Calculations on Na2NiPuO6 (P21/c) with r2SCAN+U yield a magnetic moment per atom of 0.20 Bohr magnetons per atom.

With r2SCAN+rVV10, we obtain for YUS₄ (C2/m) a mean atoms-in-molecules (AIM) charge on Y of 2.04 e, a mean atoms-in-molecules (AIM) charge on U of 2.19 e and a mean atoms-in-molecules (AIM) charge on S of -1.06 e.

Calculations on Hg3SbBr3 (Pm) with r2SCAN+rVV10 yield an electron effective mass of 0.14 mₑ.

Calculations on La₄BiPSe₂ (P2/m) with r2SCAN+rVV10 yield an occupied Bi 6p band centre relative to EF of -2.24 eV, an occupation n_3p per P atom of 3.8, an occupied P 3p band centre relative to EF of -2.61 eV, an occupation n_4p per Se atom of 4.5 and an occupied Se 4p band centre relative to EF of -4.18 eV.

With r²SCAN, we obtain for YZr₂ (Cmcm) a mean atoms-in-molecules (AIM) charge on Y of 0.76 e and a mean atoms-in-molecules (AIM) charge on Zr of -0.38 e.

Calculations on monoclinic WO₃ (P2₁/c) with r²SCAN yield an average volume of tungsten atoms by Bader partitioning of 9.0 Å^3 and an average volume of oxygen atoms by Bader partitioning of 14.6 Å^3.

Calculations on Ca5RhAg4 (P4/mmm) with r²SCAN yield a stiffness coefficient c11 of 68.5 GPa, a stiffness coefficient c12 of 33.9 GPa, a stiffness coefficient c13 of 35.7 GPa, a stiffness coefficient c33 of 60.3 GPa, a stiffness coefficient c44 of 24.0 GPa and a stiffness coefficient c66 of 21.6 GPa.

With r2SCAN + SOC, we obtain for Bi₄Se₃S₃ (Pmc2₁) a r²SCAN bandgap including SOC of 0.88 eV.